DFT results

AlNiSi [R3̄m] was studied in r2SCAN, where its formation energy equals -0.47 eV per atom.
lanthanum sulfate [R3̄c] was studied in r2SCAN, where its formation energy equals -2.30 eV per atom. In experiments on La2(SO4)3 (C2/c), the formation enthalpy is -942 kcal/mol (298 K, recommended value).
Within r2SCAN, Ga₂MnHf [Pnma] is found to have a formation energy of -0.43 eV per atom.
Within r²SCAN+rVV10, K3NdPm2Te6 [C2/m] is found to have a formation energy of -1.67 eV per atom.
C₂₄H₁₀N₂Na₂O₁₈Zn₄ [C2/m] was studied in r²SCAN+rVV10, where its formation energy equals -0.76 eV per atom.
Within r²SCAN+rVV10, C7H8N2O8 [P-1] is found to have a formation energy of -0.72 eV per atom.
Within r2SCAN, SnYLa₂C [P4/mmm] is found to have a formation energy of -0.63 eV per atom.
PtBa₃O₆ [C2/m] was studied in r2SCAN, where its formation energy equals -2.02 eV per atom.
Within r2SCAN, RhNi₂Co [Pmm2] is found to have a formation energy of 0.02 eV per atom.
C₁₁H₁₄Cl₂F₄N₂OOs [P1̄] was studied in r²SCAN+rVV10, where its formation energy equals -0.48 eV per atom.
Within r2SCAN, Ni₅Co₄ [I4/mmm] is found to have a formation energy of 0.00 eV per atom.
Pd8InTe2 [C2/m] was studied in r2SCAN, where its formation energy equals -0.37 eV per atom.
Within r2SCAN, Mo₅B₃ [I4/mcm] is found to have a formation energy of -0.37 eV per atom.
Hf₂CAs [P6₃/mmc] was studied in r2SCAN, where its formation energy equals -1.10 eV per atom.
SrCaZn2In2 [P-3m1] was studied in r2SCAN, where its formation energy equals -0.46 eV per atom.
Cu₂BSe₃ [Cmc2₁] was studied in r2SCAN, where its formation energy equals -0.20 eV per atom.